crystal, symmetry, functional, remark, result, expt.
Ca2AcAsO6, R3, DFT-PBEsol, -, static dielectric constant κ 19.2, -
Ba3Tb3B5O15, P63mc, "a learned potential, at 300 K with vibrations, on a structure that the potential relaxed and DFT didn't", -, MLIP atomic volume at 300 K with phonon contributions 12.83 Å^3/atom, -
YNiAlSi, Cmcm, "r2SCAN, from the optical spectrum", -, free-carrier plasma energy 4.92 eV, -
RaBaNH, R-3m, r2SCAN+rVV10, -, cell volume per atom 24.1 Å^3/atom, -
Pa3Ir3Sb4, I-43d, DFT-r2SCAN, -, magnetic moment per atom 0.00 μB per atom, -
Pd4As, P-421c, DFT-r2SCAN, -, mass per unit volume 10.74 g/cm3; decomposition energy (negative if stable) 11 meV atom⁻¹; cohesive energy 4.15 eV per atom; density of states at the Fermi energy 0.51 per eV per atom, -
Tm2O2Se, P-3m1, DFT-HSE06, 4f levels left out, calculated minimum direct energy gap 3.18 eV, -
WO3, P4/nmm, DFT-HSE06, -, calculated minimum direct energy gap 1.74 eV, "WO3 (P21/c): smallest direct gap = 3.5 eV (direct optical gap, photoelectrochemical)"
RbPdTlH2, P-6m2, r2SCAN+rVV10, -, cell volume per atom 21.6 Å^3/atom, -
Si2ON2, Cc, DFT-r2SCAN, -, average electron effective mass 0.48 m_0, -
Ca2ZnGa3, P6/mmm, DFT-r2SCAN, -, "spectral bandwidth of optical hyperbolicity 0.35 eV; CIE 1976 a,b chroma 17; L* 86; a* (redness/greenness) -2; color coordinate b* 17; lowest plasma energy ħω_p over all polarisations 3.28 eV", -
Mg3BeAl3Si2, P-62m, "phonons alone in r2SCAN, at 300 K", -, "electron λ_mfp (300 K, r2SCAN) 13.1 nm", -
Y3Pt2, R-3, DFT-r2SCAN, -, magnetic moment per atom 0.00 μB per atom, -
Hf2Nb3, I4/mmm, "r2SCAN, from the optical spectrum", -, free-carrier plasma energy 5.99 eV, -
O3-type NaCrO2, -, r2SCAN+U, -, mass per unit volume 4.37 g/cm3; decomposition energy (negative if stable) -164 meV atom⁻¹, -
BaSiN2, C2/c, DFT-r2SCAN, -, mass per unit volume 4.94 g/cm3; decomposition energy (negative if stable) 142 meV atom⁻¹; cohesive energy 5.30 eV per atom, -